| Formula | Case | Method | Remark | ΔE_rxn (separated reactants → adsorbed products) [eV] |
|---|---|---|---|---|
| bare Cu(111) | reaction [C6H6N]* + Si(NCO)4 → NCO* + [C6H6N]Si(NCO)3 at a full inhibitor layer of aniline (bound by aniline → C6H6N* + ½ H2; 5.4 per nm²), 1.48 nm² cell | rev-vdW-DF2//r2SCAN+rVV10 | not checked against measurements; a surface atom is drawn up, over an unknown barrier | 0.71 |